DFT results

chalcopyrite magnesium germanium arsenide by r²SCAN -> r2SCAN-calculated ε_inf 9.93
CuMg2InSe4 (I-42m) by r²SCAN -> r2SCAN-calculated ε_inf 6.38
Ba3Mo2O9 (R-3c) by r²SCAN -> r2SCAN-calculated ε_inf 4.13
LiAlTiO4 (#95) by r²SCAN -> r2SCAN-calculated ε_inf 3.88
InSn2I5 (I4/mcm) by r²SCAN -> r2SCAN-calculated ε_inf 7.04
CdIn2SiN4 (#121) by r²SCAN -> r2SCAN-calculated ε_inf 6.35
cubic Na3PSe4 (I-43m) by r²SCAN -> r2SCAN-calculated ε_inf 4.82
TlCuHf2Se5 (Cmcm) by r²SCAN -> r2SCAN-calculated ε_inf 9.47
La2TiO5 (#63) by r²SCAN -> r2SCAN-calculated ε_inf 4.19
Mg2ZnO3 (#164) by r²SCAN -> r2SCAN-calculated ε_inf 3.46
magnesium chromate (#63) by r²SCAN -> r2SCAN-calculated ε_inf 3.49
ZnBeTe2 (#115) by r²SCAN -> r2SCAN-calculated ε_inf 7.35